Simulation summary

compound, case, theory, H-Cl bond distance (bond that forms during the reaction) [Å], hydrogen-chlorine bond order from Mayer analysis for the bond that the reaction forms
WO₂Cl₂···PH₃ precursor complex on the gas-phase protolysis pathway to WO₂(PH₂)Cl + HCl, singlet state, ωB97X-D3(BJ), 3.21, 0.00